Computed values

Compound	Symmetry	System	Functional	Calculated E$_{gap}$ [eV]
HfGeO$_{4}$	C2/m, monoclinic	using the TiGeO$_{4}$ cell parameters	SCAN	4.23
GaAlPt$_{2}$NiTi	Amm2, orthorhombic	-	HSE	0.00
Ru2P2SeS	P-1	P-1 order with 36% unlike pairs	r²SCAN	0.46
C$_{3}$Si	Pmma, orthorhombic	-	HSE	1.47